Computed values

Q: What does r2SCAN ΔSCF on r2SCAN+rVV10 geometries give for a surface Hf atom (bonded to 5 O and N, and to O of the adsorbate; 1.2 Å below the adsorbate-free surface's top heavy atom) beside reacted H2O (split into OH (on Hf) and H (on N)) on aminated m-HfO2(001) (3.8 μ-NH2 nm⁻², 3.8 μ-OH nm⁻²) (adsorbed at an areal density of 0.95/nm²) (remark: its lab check passed, but had no case like this; the surface is metastable, as it has a lower form; its calibration, in a metal, may not carry over; other products may be lower; less sure for a transition metal in a compound)?
A: The Hf 4f7/2 core ionization energy (relative to the vacuum level of the surface with no adsorbate, calibrated using one experimental peak) is 20.77 eV.